Computed values

Compound	Symmetry	Functional	Result
CaMg2Al9	#166	DFT (r2SCAN)	mean Bader atomic volume of calcium 14.4 Å3; mean Bader atomic volume of magnesium 7.4 Å3; mean Bader atomic volume of aluminum 22.1 Å3
La2Au4ZnAl3	#115	DFT (r2SCAN)	mean Bader atomic volume of lanthanum 22.4 Å3; mean Bader atomic volume of gold 30.2 Å3; mean Bader atomic volume of zinc 14.9 Å3; mean Bader atomic volume of aluminum 9.2 Å3
Ba5CaTe6	#12	r2SCAN+rVV10	mean Bader atomic volume of barium 29.4 Å3; mean Bader atomic volume of calcium 16.2 Å3; mean Bader atomic volume of tellurium 55.3 Å3
Sc6Hf3Zr	#11	DFT (r2SCAN)	mean Bader atomic volume of scandium 15.7 Å3; mean Bader atomic volume of hafnium 35.2 Å3; mean Bader atomic volume of zirconium 36.2 Å3
Sr6Fe5O15	#1	r2SCAN+U	mean Bader atomic volume of strontium 16.6 Å3; mean Bader atomic volume of iron 7.3 Å3; mean Bader atomic volume of oxygen 14.0 Å3
Fe2Co3	C2/m	DFT (r2SCAN)	mean Bader atomic volume of iron 11.0 Å3; mean Bader atomic volume of cobalt 11.5 Å3
C12H14N4O6Zn	#2	r2SCAN+rVV10	mean Bader atomic volume of zinc 9.1 Å3; mean Bader atomic volume of carbon 8.3 Å3; mean Bader atomic volume of oxygen 16.3 Å3; mean Bader atomic volume of nitrogen 14.4 Å3; mean Bader atomic volume of hydrogen 5.0 Å3
Ag2Br3	#12	r2SCAN+rVV10	mean Bader atomic volume of silver 18.5 Å3; mean Bader atomic volume of bromine 31.0 Å3
Sr3In2(SeO3)6	#167	DFT (r2SCAN)	mean Bader atomic volume of strontium 17.3 Å3; mean Bader atomic volume of indium 11.5 Å3; mean Bader atomic volume of selenium 17.0 Å3; mean Bader atomic volume of oxygen 15.8 Å3
Nd3IrO7	P21/c	DFT (r2SCAN)	mean Bader atomic volume of neodymium 16.3 Å3; mean Bader atomic volume of iridium 11.6 Å3; mean Bader atomic volume of oxygen 13.3 Å3
TiMn4Co10Ga5	R-3m	DFT (r2SCAN)	mean Bader atomic volume of titanium 8.9 Å3; mean Bader atomic volume of manganese 10.4 Å3; mean Bader atomic volume of cobalt 12.3 Å3; mean Bader atomic volume of gallium 11.9 Å3
BaLa2ScO5	Immm	DFT (r2SCAN)	mean Bader atomic volume of barium 27.5 Å3; mean Bader atomic volume of lanthanum 19.6 Å3; mean Bader atomic volume of scandium 8.1 Å3; mean Bader atomic volume of oxygen 14.2 Å3